According to r²SCAN, Ga<sub>2</sub>PSb (No. 6) has a calculated density of 5.011 g/cm3, an average nearest-neighbour interatomic distance of 2.437 Å, a unit cell dimension a of 7.101 Å, a lattice parameter b of 4.094 Å, a c of 9.991 Å and a β (conventional cell) of 90.09 °. At the PBE+D3(BJ) level, SiGeCO<sub>2</sub> (No. 20) shows a calculated density of 4.214 g/cm3, an average nearest-neighbour interatomic distance of 1.739 Å, a unit cell dimension a of 4.302 Å, a lattice parameter b of 12.31 Å, a c of 4.306 Å and an average distance d<sub>avg</sub> from Ge to the 4 nearest atoms of 1.885 Å. At the PBEsol level, CoPt<sub>3</sub>Pd<sub>8</sub>Ni<sub>4</sub> (No. 160) shows a calculated density of 13.29 g/cm3, an average nearest-neighbour interatomic distance of 2.577 Å, a unit cell dimension a of 2.691 Å, a c of 103.4 Å, an average distance d<sub>avg</sub> from Co to the 12 nearest atoms of 2.635 Å and an average distance d<sub>avg</sub> from Pt to the 12 nearest atoms of 2.734 Å. At the PBEsol level, CaMn<sub>2</sub>Se<sub>4</sub> (No. 227) (remark: not the ground state) shows a calculated density of 4.580 g/cm3, an average nearest-neighbour interatomic distance of 2.601 Å, a unit cell dimension a of 11.06 Å and an average distance d<sub>avg</sub> from Ca to the 4 nearest atoms of 2.745 Å. According to PBEsol, In<sub>3</sub>AlGa<sub>2</sub>Zn<sub>3</sub>O<sub>12</sub> (No. 8) has a calculated density of 6.156 g/cm3, an average nearest-neighbour interatomic distance of 1.964 Å, a unit cell dimension a of 5.713 Å, a lattice parameter b of 9.894 Å, a c of 8.790 Å and a β (conventional cell) of 102.5 °. According to PBEsol, Na<sub>8</sub>Ti<sub>3</sub>SnO<sub>12</sub> (No. 5) has a calculated density of 3.929 g/cm3, an average nearest-neighbour interatomic distance of 2.084 Å, a unit cell dimension a of 5.368 Å, a lattice parameter b of 9.306 Å, a c of 10.96 Å and a β (conventional cell) of 99.81 °. At the PBEsol level, LiMgFe<sub>4</sub>O<sub>8</sub> (No. 216) (remark: not the ground state; doubtful: the run may have ended in a false, metastable or unconverged electronic or spin state) shows a calculated density of 4.473 g/cm3, an average nearest-neighbour interatomic distance of 1.965 Å, a unit cell dimension a of 8.282 Å, an average distance d<sub>avg</sub> from Li to the 4 nearest atoms of 1.965 Å and an average distance d<sub>avg</sub> from Mg to the 4 nearest atoms of 1.970 Å. According to rVV10, Sn2Ge6TeSSe6 (Cm) has a calculated density of 5.139 g/cm3, an average nearest-neighbour interatomic distance of 2.628 Å, a unit cell dimension a of 9.330 Å, a lattice parameter b of 8.014 Å, a c of 12.21 Å and a β (conventional cell) of 112.3 °.